First-principles data

## Br–I pair (neutral atoms, isolated), lowest electronic state found, head-on collision, vs. center-of-mass energy
scalar-relativistic ωB97M-V results
remark: not checked against measurements
closest-approach distance at 1 eV: 2.002 Å
closest-approach distance at 3 eV: 1.911 Å
closest-approach distance at 10 eV: 1.735 Å
closest-approach distance at 30 eV: 1.508 Å
closest-approach distance at 100 eV: 1.210 Å
closest-approach distance at 300 eV: 0.937 Å

## Rh–Re pair (neutral atoms, isolated), lowest electronic state found, head-on collision, vs. center-of-mass energy
scalar-relativistic Hartree-Fock results
remark: not checked against measurements; lacks spin-orbit coupling, which matters here
closest-approach distance at 3 eV: 2.040 Å
closest-approach distance at 10 eV: 1.697 Å
closest-approach distance at 30 eV: 1.428 Å
closest-approach distance at 100 eV: 1.176 Å

## H–Ba pair (neutral atoms, isolated), lowest electronic state found, head-on collision, vs. center-of-mass energy
scalar-relativistic CCSD(T) results
remark: not checked against measurements
closest-approach distance at 1 eV: 1.492 Å
closest-approach distance at 3 eV: 1.355 Å
closest-approach distance at 10 eV: 1.109 Å
closest-approach distance at 30 eV: 0.852 Å
closest-approach distance at 100 eV: 0.586 Å
closest-approach distance at 300 eV: 0.3752 Å

## Mn–Tc pair (neutral atoms, isolated), lowest electronic state found, head-on collision, vs. center-of-mass energy
scalar-relativistic PBE0 results
remark: not checked against measurements
closest-approach distance at 1000 eV: 0.596 Å
closest-approach distance at 3000 eV: 0.4145 Å